Computed values

PET-OMAD-S (machine-learned potential) run on Ru4RhPt3 (P4mm), (1 1 0)-oriented surface, 3.8 Å film finished: surface energy = 2.6 J/m2
PET-OMAD-S (machine-learned potential) run on W2Mo2Si6GeC9 (R3m), middle pair (remark: doubtful: the cell's symmetry or starting geometry may have kept it from a lower structure) finished: interaction energy of the pair (negative for attraction) = -2.091 eV
hybrid DFT (HSE06) run on CuGeNO (Pmc21) finished: volume = 13 Å³/atom
DFT (PBEsol) run on CaAg2SiSe4 (I222), (100) surface, 3.5 Å film finished: electron affinity = 3.7 eV
r2SCAN+rVV10 run on Sr7PbO8 (Fm-3m) finished: density = 5.744 g/cm³, mean distance to the nearest neighbour = 2.562 Å, lattice constant a = 10.31 Å, mean distance from Pb to its 4 nearest neighbours = 2.621 Å, mean distance from Sr to its 4 nearest neighbours = 2.572 Å
DFT (r2SCAN) run on Yb2Ni12P7 (P-6), As-on-P substitution (As(P)) (3-fold site), 1 in 14 finished: lattice constant a = 9.027 Å, lattice constant c = 3.623 Å, mean distance from the doped site to its 3 nearest neighbours = 2.234 Å, change in volume per atom = 0.779 %
DFT (PBEsol) run on ilmenite nickel titanate (R-3), Se-on-Ti substitution (Se(Ti)), 1 in 8 (remark: not the ground state) finished: net spin moment of the cell = 16 μB, largest spin moment on one atom = 1.525 μB
hybrid DFT (HSE06) run on Sr2H2BrI (P4mm) finished: lattice constant a = 4.237 Å, lattice constant c = 8.250 Å
DFT (PBEsol) run on KTaO3 (P4mm) finished: lattice constant a = 3.985 Å, lattice constant c = 3.985 Å, density = 7.033 g/cm³, mean distance to the nearest neighbour = 2.152 Å, mean distance from Ta to its 6 nearest neighbours = 1.993 Å; vs measured: KTaO3 (cubic perovskite, Pm-3m): density 7.012 g/cm³
hybrid DFT (HSE06) run on Mg2RhAu (Fm-3m), (110) surface, 4.5 Å film finished: calculated band gap = 0.0 eV
PET-OMat-S (machine-learned potential) run on CoMg2In2 (P4/mmm) (remark: doubtful: the cell and its end members may not have kept one structure) finished: energy of mixing from CoIn4 and CoMg4 in the Pm-3m structure = -53.82 meV/atom
DFT (PBEsol) run on MnRuBiP3 (Pm) finished: density of states within about 0.4 eV of the Fermi level = 0.479 states/eV per atom, energy of mixing from MnRuP4 and MnRuBi4 in the P2/m structure = 155.5 meV/atom
DFT (r2SCAN) run on Ti5Co3 (P63/mcm), neutral Ti self-interstitial (Ti(i)), 32-atom cell finished: largest shift of a host atom = 1.076 Å
PET-OMAD-S (machine-learned potential) run on FeAl5 (I4/mcm), In-on-Al substitution (In(Al)) (2-fold site), 1 in 40 finished: substitution energy = 0.9 eV
DFT (PBEsol) run on Ni6Cu5Al (Immm) finished: formation energy = -0.1 eV/atom
PET-OMat-S (machine-learned potential) run on Ca2GeS4 (P21), neutral Ca vacancy (V(Ca)) (site 1 of 2), 28-atom cell, from the pure elements finished: formation energy = 5.3 eV
r2SCAN+SOC run on CuTiGe (I4/mmm), (100) surface, 10.8 Å film (remark: doubtful: it includes the strain energy of another functional's geometry) finished: surface energy = 2.2 J/m2
SevenNet-0 (machine-learned potential) run on silver zinc phosphate (I-4) finished: formation energy = -1.7 eV/atom
PET-OMAD-S (machine-learned potential) run on Ti2Mo3Si4 (P21/c) finished: bulk modulus = 184 GPa
DFT (PBEsol) run on ScFeSi (P4/nmm) (remark: without LO-TO splitting) finished: highest zone-center phonon frequency = 411 cm-1
hybrid DFT (HSE06) run on Sr8MgIn2 (Immm), (001) surface, 16.1 Å film finished: work function = 2.9 eV
DFT (PBEsol) run on D019 Ti3Sn, Pt-on-Sn substitution (Pt(Sn)), 5.56% Pt (remark: doubtful: the average over energy may be far from the value at the Fermi level itself, and can even change the other way) finished: density of states within about 0.4 eV of the Fermi level = 1.205 states/eV per atom
hybrid DFT (HSE06) run on HoPt2 (Fd-3m) finished: density of states within about 0.4 eV of the Fermi level = 1.497 states/eV per atom, spin polarisation near the Fermi level = -65.82 %, largest spin moment on one atom = 3.330 μB
PET-MAD-S 1.6+D3(BJ) (machine-learned potential) run on CuInSnTeSe3 (P1) finished: bulk modulus = 35 GPa